DFT results

| Crystal | Symmetry | System | Theory | Result |
|---|---|---|---|---|
| Y$_{2}$MgSnN | P4/mmm | 119Sn Mössbauer resonance | r2SCAN | isomer shift against CaSnO3 or SnO2 (Sn) 1.69 mm/s; quadrupole splitting (Sn) 0.84 mm/s; field gradient Vzz (Sn) -10.1 ×10²¹ V/m²; field gradient's asymmetry (Sn) 0.00 |
| Y$_{4}$GaSe$_{3}$ | Cmmm | - | r2SCAN | electrons per atom (filled shells, Y 4d) 2.0; electrons per atom (filled shells, Ga 4s) 1.2; band centre from the Fermi level (filled shells, Ga 4s) -6.17 eV; electrons per atom (filled shells, Ga 4p) 2.6; band centre from the Fermi level (filled shells, Ga 4p) -1.29 eV; electrons per atom (filled shells, Se 4p) 4.6 |
| Ba$_{3}$Zn$_{2}$In$_{3}$ | Cmcm | - | r2SCAN | field gradient Vzz (Zn) 2.39 ×10²¹ V/m²; field gradient's asymmetry (Zn) 0.04; quadrupole coupling size (Zn) 7.04 MHz; highest NQR line (Zn) 2.11 MHz |
| Ba$_{3}$ScTe$_{2}$O$_{9}$ | P$\bar{3}$m1 | - | r2SCAN | states at the Fermi level per eV per atom of its element (Ba 5d) 0.003; states at the Fermi level per eV per atom of its element (Sc 3d) 0.11; states at the Fermi level per eV per atom of its element (Te 5s) 0.23; states at the Fermi level per eV per atom of its element (Te 5p) 0.062; states at the Fermi level per eV per atom of its element (O 2p) 0.10 |
| Nb$_{2}$MoSe$_{6}$ | C2/m | - | r²SCAN+rVV10 | elastic constant (C46) 17.8 GPa |
| ZnInGa$_{2}$ | P4/mmm | - | r2SCAN | permittivity at 633 nm (ε1) -54; permittivity at 633 nm (ε2) 20 |
| TlMoH2Cl8 | P-1 | - | HSE06 | sizes of the largest moments within atomic spheres (Mo) 0.69 μB |
| KTlPtF$_{6}$ | P$\bar{3}$1c | - | r2SCAN | mean Bader basin volume (K) 21.5 Å³; mean Bader basin volume (Tl) 32.4 Å³; mean Bader basin volume (Pt) 12.5 Å³; mean Bader basin volume (F) 16.4 Å³ |
| C$_{8}$H$_{11}$NO$_{3}$S$_{2}$ | P$\bar{1}$ | - | r²SCAN+rVV10 | electron density of states mass 6.6 m_e; effective density of conduction states at 300 K 4.3e+20 per cm³; distance to the next conduction band 0.02 eV; hole mass 3.2 m_e; hole density of states mass 5.2 m_e; effective density of valence states at 300 K 3e+20 per cm³ |
| CsYbInTe$_{3}$ | Cmcm | - | r²SCAN+rVV10 | energy of formation -1.20 eV/atom |
| Hf$_{5}$RuZn$_{4}$ | P4/mmm | - | r2SCAN | permittivity at 633 nm (ε1) 3.0; permittivity at 633 nm (ε2) 29 |
| LaS$_{2}$ | Pnma | - | r2SCAN | bulk modulus 71 GPa |